| formula | space group | case | theory | remark | result | measured |
|---|---|---|---|---|---|---|
| SnSSe | - | two-dimensional (2D) nanosheet | HSEsol | doubtful | ionization energy 6.87 eV | - |
| CuPt-ordered GaAlAs2 | R3m | at 1.5 GPa | GFN1-xTB (tight binding) | - | volume 22.3 Å³ per atom | - |
| Ni3PdFe3Mn | P4mm | - | DFT-PBE | doubtful | formation energy -0.03 eV per atom | - |
| ordered Ge0.1875Si0.8125 | Cm | +1.6% biaxial strain in the (001) plane | DFT-PBE | - | volume 21.6 Å³ per atom | - |
| InBiAsSb | R3m | - | MACE-MPA-0 (machine-learned potential) | - | bulk modulus 43 GPa | - |
| PbSi5C5Sn | P3 | - | DFT-PBE | - | formation energy 0.35 eV per atom | - |
| ordered Ga0.8Al0.2P | R3m | - | DFT (LDA) | - | lattice constant a 3.822 Å; lattice constant c 46.81 Å; density 3.876 g/cm³; mean distance to the nearest neighbour 2.338 Å; shortest distance from Ga to its first shell of neighbours 2.335 Å; longest distance from Ga to its first shell of neighbours 2.342 Å | - |
| B1 ZnO | - | +0.8% biaxial strain in the (001) plane | PBE+D3(BJ) | - | electron effective mass 0.17 electron masses | unstrained ZnO (wurtzite, P63mc): electron mass 0.24 m_e |
| Co2Fe2Mn | Fmmm | +2.25% biaxial strain in the (001) plane, other dimensions held | MEAM (force field) | doubtful: it relaxed to a cell whose proportions differ from the given one's by over 8% | energy relative to the unstrained cell 13.97 meV/atom; mean in-plane stress, positive in tension 8.175 GPa | - |
| InSc2YN4 | I4/mmm | - | r2SCAN+D3(BJ) | doubtful | hole mass (harmonic mean over directions) 0.535 m_e | - |
| MnSrO3 | I4/mcm | - | RPBE | doubtful: it includes the strain energy of another functional's geometry | formation energy -2.23 eV per atom | - |
| Hf2Ba2O5S | Pmmm | at 9 GPa | DFT-PBE | - | lattice constant a 4.104 Å; lattice constant b 4.645 Å; lattice constant c 8.246 Å; density 7.857 g/cm³; mean distance to the nearest neighbour 2.248 Å; shortest distance from O to its first shell of neighbours 2.032 Å | - |
| GaCuAuLi | F-43m | - | DFT-PBEsol | - | density of states within about 0.2 eV of the Fermi level 0.262 states/eV per atom; mean Fermi velocity 11.62 10⁵ m/s | - |
| thortveitite (Sc2Si2O7) | - | - | DFT-PBEsol | - | elastic Debye temperature 683.3 K | - |
| AlLiH4 | P-43m | - | rSCAN | - | calculated smallest direct gap 5.821 eV | - |
| Ge4OS3 | Pm | -1.6% uniaxial strain along [010] | SCAN | - | calculated smallest direct gap 1.626 eV | - |